Simulation summary

According to PBE0, Cd_Cu in trigonal copper scandium gallium oxide (Cu2ScGaO4) (space group P-3m1, #164) (dopant: Cd, 12.5%) (remark: doubtful) has a net spin moment of the cell of 0.500 μB and a largest spin moment on one atom of 0.117 μB.
According to DFT-LDA, Ti_Al in trigonal aluminum antimonide (AlSb) (space group P3m1, #156) (substituted fraction x = 1/18) has a net spin moment of the cell of 1 μB and a largest spin moment on one atom of 0.979 μB.
According to DFT-LDA, B_Si in alpha-cristobalite SiO2 (dopant: B, 25%) has a net spin moment of the cell of 1 μB and a largest spin moment on one atom of 0.189 μB.
According to PBE+D3, I substituting for S (site 1 of 4) in AlS (space group P63mc) (1 in 24) (remark: doubtful) has a net spin moment of the cell of 0.375 μB and a largest spin moment on one atom of 0.013 μB.
According to DFT (PBE), neutral v_F in matlockite-type BaFCl (space group P4/nmm, #129) (supercell size: 24 atoms) has a net spin moment of the cell of 1 μB and a largest spin moment on one atom of 0.027 μB.
According to DFT (PBE), Br substituting for S (6-fold site) in a sheet of GeBi2S2Te2 (1 in 8) (remark: doubtful) has a net spin moment of the cell of 0.000 μB and a largest spin moment on one atom of 0.000 μB.
At the DFT (PBEsol) level, Ti_Cr in tetragonal cadmium chromium selenide (CdCr2Se4) (space group I41/amd, #141) (substituted fraction x = 1/8) (remark: doubtful: the moment doesn't fit the electron count, so bands are partly filled on this k-mesh) shows a net spin moment of the cell of 21.89 μB and a largest spin moment on one atom of 3.005 μB.
According to vdW-DF-cx, Sb substituting for Hf in Mg2HfSiO6 (space group R3) (1 in 4) has a net spin moment of the cell of 0.999 μB and a largest spin moment on one atom of 0.280 μB.
At the optB88-vdW level, neutral v_Sn (site 1 of 2) in monoclinic SnGeSiN4 (space group Pm, #6) (supercell size: 28 atoms) (remark: doubtful: the moment doesn't fit the electron count, so bands are partly filled on this k-mesh) shows a net spin moment of the cell of 2.924 μB and a largest spin moment on one atom of 0.624 μB.
At the vdW-DF-C09 level, Pb_Na in eitelite MgNa2C2O6 (substituted fraction x = 1/8) shows a net spin moment of the cell of 1 μB and a largest spin moment on one atom of 0.350 μB.
According to DFT (PBE), Zn substituting for Li (site 2 of 2) in Li4GeSiS6 (space group Cm) (1 in 12) has a net spin moment of the cell of 1 μB and a largest spin moment on one atom of 0.159 μB.
At the DFT-LDA level, neutral Mo_S in 2H-MoS2 (supercell size: 24 atoms) shows a net spin moment of the cell of 2 μB and a largest spin moment on one atom of 1.818 μB.
At the DFT (PBEsol) level, neutral v_Pb (5-fold site) in monoclinic Pb2GeS4 (space group P21/c, #14) (supercell size: 28 atoms) (remark: doubtful: the moment doesn't fit the electron count, so bands are partly filled on this k-mesh) shows a net spin moment of the cell of 1.024 μB and a largest spin moment on one atom of 0.128 μB.
According to PBEsol0, Sn_In (next to 1 As and 3 P) in trigonal AlIn2PAs2 (space group P3m1, #156) (substituted fraction x = 1/8) (remark: doubtful) has a net spin moment of the cell of 0.000 μB and a largest spin moment on one atom of 0.000 μB.
At the PBE+D3(BJ) level, Ba_Na in monoclinic sodium lithium aluminum oxide (NaLiAl2O4) (space group C2/m, #12) (substituted fraction x = 1/4) (remark: doubtful) shows a net spin moment of the cell of 0.278 μB and a largest spin moment on one atom of 0.037 μB.
At the PW91 level, Mg substituting for Fe in HFeSe2 (space group Pnnm) (under +0.8% of biaxial strain in the (001) plane (on the ordered crystal's own axes), 25% Mg) shows a net spin moment of the cell of 3.466 μB and a largest spin moment on one atom of 1.101 μB.
At the DFT (PBE) level, Ga_Si (site 2 of 2) in α-Si3N4 (substituted fraction x = 1/12) (remark: doubtful) shows a net spin moment of the cell of 0.499 μB and a largest spin moment on one atom of 0.081 μB.
According to r²SCAN+D3(BJ), a neutral W vacancy in WMoSSe3 (space group P3m1) (24-atom cell) (remark: doubtful: the moment doesn't fit the electron count, so bands are partly filled on this k-mesh) has a net spin moment of the cell of 1.125 μB and a largest spin moment on one atom of 0.092 μB.
At the DFT (r2SCAN) level, Al substituting for Sn (next to 6 Se) in a sheet of Sn2Se3S (1 in 12) (remark: doubtful: the moment doesn't fit the electron count, so bands are partly filled on this k-mesh) shows a net spin moment of the cell of 0.850 μB and a largest spin moment on one atom of 0.039 μB.
According to DFT-LDA, neutral v_P (site 1 of 5) in monoclinic indium aluminum phosphide (In4AlP5) (space group Cm, #8) (supercell size: 30 atoms) (remark: doubtful) has a net spin moment of the cell of 0.000 μB and a largest spin moment on one atom of 0.000 μB.
According to DFT-LDA, neutral v_C in 3R graphite (C) (supercell size: 32 atoms) (remark: doubtful: the moment doesn't fit the electron count, so bands are partly filled on this k-mesh) has a net spin moment of the cell of 0.724 μB and a largest spin moment on one atom of 0.158 μB.
At the DFT-LDA level, a neutral Ge vacancy (site 6 of 7) in SnGe7 (space group P3m1) (32-atom cell) (remark: doubtful: the moment doesn't fit the electron count, so bands are partly filled on this k-mesh) shows a net spin moment of the cell of 0.626 μB and a largest spin moment on one atom of 0.033 μB.
At the DFT-LDA level, neutral v_Sb (next to 4 Al) in monoclinic Al3Ga2As3Sb2 (space group Cm, #8) (supercell size: 30 atoms) (remark: doubtful) shows a net spin moment of the cell of 0.413 μB and a largest spin moment on one atom of 0.037 μB.
According to PW91, Ti substituting for Al in ScAlCl6 (space group R-3) (1 in 4) has a net spin moment of the cell of 1 μB and a largest spin moment on one atom of 0.913 μB.